* ZrNi2Sn [P63/mmc]: PET-OMat-S (machine-learned potential) enthalpy of formation -0.53 eV atom⁻¹
* Zn₂Hg₃SeTe₄ [Imm2, #44]: DFT (PBEsol) enthalpy of formation -0.26 eV atom⁻¹
* In2PSb [Cm]: r2SCAN+SOC (remark: doubtful: it includes the strain energy of another functional's geometry) enthalpy of formation -0.28 eV atom⁻¹
* Nb₂Hf₃C₃N₂ [I4/mmm, #139]: r2SCAN+SOC (remark: doubtful: it includes the strain energy of another functional's geometry) enthalpy of formation -1.29 eV atom⁻¹
* MgZn2S3 [Cmc21]: MS1 enthalpy of formation -1.05 eV atom⁻¹
* Ti12Zn3Sn [Im-3m]: DFT (r2SCAN) enthalpy of formation -0.16 eV atom⁻¹
* Ga₂AgPt [Pmc2₁, #26]: SevenNet-l3i5 (machine-learned potential) enthalpy of formation -0.36 eV atom⁻¹
* Ga₅NP₃As [R3m, #160]: DFT (r2SCAN) enthalpy of formation -0.35 eV atom⁻¹